| Formula | Case | Theory | Minimum adsorbate–surface C–Ru distance [Å] | Minimum adsorbate–surface O–Ru distance [Å] | Longest C-H bond length in the adsorbate [Å] | C–C bond length in the adsorbate [Å] | Internal C-O bond length of the adsorbate [Å] | Internal O-H bond length of the adsorbate [Å] |
|---|---|---|---|---|---|---|---|---|
| CH2CH2OH adsorbed on Ru(0001) precovered with 2.5 acac per nm² | 1.59 nm² cell, acac: acetylacetonate | rev-vdW-DF2 | 2.15 | 2.18 | 1.11 | 1.51 | 1.45 | 1.02 |